Q: What does DFT-r2SCAN give for GaSBr (Pmmn) (remark: doubtful)?
A: The electron effective mass is 0.46 m₀.

Task: estimate the DFT-PBE result for ordered Ge1.5Si1.5N4 (Imm2).
Answer: electron effective mass 0.38 m₀

Q: What does DFT-r2SCAN give for SnMgSiGeN4 (Cm)?
A: The electron effective mass is 0.60 m₀.

Task: estimate the DFT-PBE result for YIn2Ga9N12 (P1) (-3% (010) biaxial strain).
Answer: electron effective mass 0.14 m₀

Task: estimate the DFT-PBEsol result for ordered Mg0.2Zn0.8O (C2/m) (+1.5% uniaxial strain parallel to [001]).
Answer: electron effective mass 0.21 m₀

Task: estimate the DFT-PBE result for LiAgP2S6 (C2).
Answer: electron effective mass 2.27 m₀

Q: What does optB88-vdW give for SnGe7SSe7 (Pm) (remark: doubtful)?
A: The electron effective mass is 0.29 m₀.

Q: What does r²SCAN+D3(BJ) give for Sb2O3 (Fd-3m)?
A: The electron effective mass is 0.56 m₀.